Compound  Symmetry  System  Method  Remark  Result
BaSrCa6Se8  Imm2  -  HSE  -  formation energy from the elements -2.19 eV per atom
K2AgVSe4  Fddd  (100) surface, 5.9 Å film  HISS  -  net magnetic moment μ 0.12 μB/atom
KCdBiCl6  P312  (11-20) surface, 10.4 Å film  HSE12s  doubtful: it includes the strain energy of another functional's geometry  E_surf 0.18 J/m^2
Zr3CP(100) slab  Cmcm  5.2 Å thick layer  vdW-DF3-opt2  -  electron work function 3.73 eV